Sc2Ir3Zn (11-20) (P-3m1) (13.3 Å thick film) was studied in EV93, where its D(E) averaged from about 0.2 eV below to about 0.2 eV above E_F equals 0.535 states/eV per atom.
Within PBEsol, Ti4CrGa3 (100) (I4/mmm) (6.4 Å thick film) is found to have a D(E) averaged from about 0.2 eV below to about 0.2 eV above E_F of 1.198 states/eV per atom.